r2SCAN on HSE06 geometries predicts that Zn-site Tc in zinc oxide ZnO (charge +2, spin 1/2, about Cs symmetry, nucleus: O with 3 Zn at 2.02 Å and 1 Tc at 2.09 Å, 2.09 Å from the atom with the most spin) (remark: the ground state is unsure) has a quadrupole coupling eQVzz/h of ¹⁷O of -1.88 MHz and a net spin on the atom (in its Voronoi cell) of 0.033 electrons. r2SCAN on HSE06 geometries predicts that a N–N defect pair (N_{O}–N_{O}) in o-HfO2 (Pca21, no. 29) (charge +3, spin 1/2, on the O site with 3 Hf at a mean 2.10 Å and the O site with 4 Hf at a mean 2.18 Å, about C1 symmetry, nucleus: O with 3 Hf at 2.02 to 2.10 Å, 2.87 Å from the atom with the most spin) (remark: the electron may be partly the host's own; the sign means little, as η is near 1) has a quadrupole coupling eQVzz/h of ¹⁷O of 0.97 MHz. HSE06 predicts that a La–Cu defect pair (La_{Al}–Cu_{i}) in alpha-Al2O3 (R-3c, no. 167) (charge +3, spin 1, about C1 symmetry, nucleus: O with 1 Cu at 1.92 Å and 4 Al at 1.93 to 2.14 Å, 1.92 Å from the atom with the most spin) (remark: the sign means little, as η is near 1) has a quadrupole coupling eQVzz/h of ¹⁷O of -3.36 MHz and a field-gradient asymmetry η of 0.95. r2SCAN on HSE06 geometries predicts that a Mg–Sn defect pair (Mg_{Si}–Sn_{Si}) in α-quartz SiO2 (charge -1, spin 1/2, about C1 symmetry, nucleus: O with 1 Sn at 1.93 Å and 1 Mg at 2.01 Å, with the most spin) (remark: HSE06, which gave the structure, may spread the hole too far) has a quadrupole coupling eQVzz/h of ¹⁷O of 9.46 MHz and a net spin on the atom (in its Voronoi cell) of 0.597 electrons. r2SCAN on HSE06 geometries gives Mg on Ti's site next to Mg on Ti's site in rutile TiO2 (P42/mnm) (charge -1, spin 1/2, about C1 symmetry, nucleus: O with 3 Ti at 1.91 to 2.05 Å, 2.94 Å from the atom with the most spin) (remark: this charge is never the stable one) a quadrupole coupling eQVzz/h of ¹⁷O of 1.64 MHz and a net spin on the atom (in its Voronoi cell) of 0.036 electrons. r2SCAN on HSE06 geometries predicts that a Na–vacancy defect pair (Na_{Mg}–V_{O}) in magnesium oxide MgO (charge 0, spin 1/2, about C4v symmetry, nucleus: O with 6 Mg at 2.09 to 2.14 Å, 3.67 Å from the atom with the most spin, mean of 4 alike) (remark: the sign means little, as η is near 1) has a quadrupole coupling eQVzz/h of ¹⁷O of -0.60 MHz. PBEsol on HSE06 geometries gives a N–P defect pair (N_{O}–P_{Si}) in hafnon (HfSiO4) (charge +1, spin 1/2, about Cs symmetry, nucleus: O with 1 Si at 1.63 Å and 2 Hf at 2.11 to 2.31 Å, 2.8 Å from the atom with the most spin, mean of 2 alike) (remark: the sign means little, as η is near 1) a quadrupole coupling eQVzz/h of ¹⁷O of -2.46 MHz. r2SCAN on HSE06 geometries predicts that Ti-site Tc in tetragonal SrTiO3 (charge +2, spin 1/2, about C1 symmetry, nucleus: O with 1 Tc at 1.88 Å, 1 Ti at 2.10 Å and 2 Sr at 2.75 to 2.76 Å, 1.88 Å from the atom with the most spin) (remark: some of the distortion may be the host's own; the sign means little, as η is near 1) has a quadrupole coupling eQVzz/h of ¹⁷O of -2.52 MHz. r2SCAN on HSE06 geometries gives Y on Zr's site in ZrSiO4 (I41/amd) (charge 0, spin 1/2, about C1 symmetry, nucleus: O with 1 Si at 1.64 Å and 2 Zr at 2.16 to 2.28 Å, 2.69 Å from the atom with the most spin) (remark: the defect's images may have set the spin's place) a quadrupole coupling eQVzz/h of ¹⁷O of 3.04 MHz and a net spin on the atom (in its Voronoi cell) of 0.016 electrons. DD-PBE0 on HSE06 geometries predicts that a F–vacancy defect pair (F_{O}–V_{O}) in A-La2O3 (charge -3, spin 1, on the O site with 6 La at a mean 2.73 Å and the O site with 4 La at a mean 2.39 Å, about C1 symmetry, nucleus: O with 4 La at 2.36 to 2.45 Å, 5.97 Å from the atom with the most spin) (remark: the ground state is unsure; the sign means little, as η is near 1) has a quadrupole coupling eQVzz/h of ¹⁷O of 0.38 MHz. r2SCAN on HSE06 geometries gives a Hf–Mg defect pair (Hf_{Zr}–Mg_{Zr}) in m-ZrO2 (charge -1, spin 1/2, about C1 symmetry, nucleus: O with 1 Hf at 2.05 Å and 2 Zr at 2.08 to 2.21 Å, 2.68 Å from the atom with the most spin) (remark: this charge is never the stable one; the sign means little, as η is near 1) a quadrupole coupling eQVzz/h of ¹⁷O of -1.48 MHz. r2SCAN on HSE06 geometries gives Ca on Ga's site next to In on Ga's site in β-Ga2O3 (C2/m) (charge +1, spin 1, on the Ga site with 6 O at a mean 2.00 Å and the Ga site with 6 O at a mean 2.00 Å, about C1 symmetry, nucleus: O with 2 Ga at 1.90 to 2.07 Å and 1 Ca at 2.31 Å, 3.67 Å from the atom with the most spin) a quadrupole coupling eQVzz/h of ¹⁷O of -11.4 MHz and a net spin on the atom (in its Voronoi cell) of 0.716 electrons.